ordered CdSnSb0.5P1.5 (space group C2, #5) / r²SCAN+rVV10 and r²SCAN (remark: signs depend on the cell's orientation) / piezo constant e14: 0.04 C/m2 / piezo constant e16: 0.03 C/m2 / piezo constant e21: 0.06 C/m2 / piezo constant e22: 0.05 C/m2 / piezo constant e23: -0.07 C/m2 / piezo constant e25: -0.02 C/m2
AlBiTeO6 (space group P-31c, #163) / DFT (r2SCAN) (remark: without LO-TO splitting) / highest Γ-point phonon frequency: 760 cm-1
CrMn2Se6 (space group C2/m, #12), at 300 K / r²SCAN+rVV10 / median velocity of phonons carrying heat along the worst-conducting direction: 1.3 km s⁻¹ / median relaxation time of heat-carrying phonons along the lowest-κ direction: 36 ps
Ba2ZnBi2 (space group Ibam) / r²SCAN + SOC (remark: The undoped crystal's own electrons and holes change the coefficient by 10 μV/K or more up to 10²⁰ per cm³ at 300 K, up to 10²⁰ at 600 K and up to 10²⁰ at 900 K, and the second set's often at heavier doping and lower temperature too. Those values hang on the overlap, and on giving electrons and holes the same relaxation time. r2SCAN can close a real gap. HSE06 gives these bands no gap) / ni(300 K): 5.9e+19 cm⁻³ / ni(600 K): 9e+19 cm⁻³ / ni(900 K): 1.4e+20 cm⁻³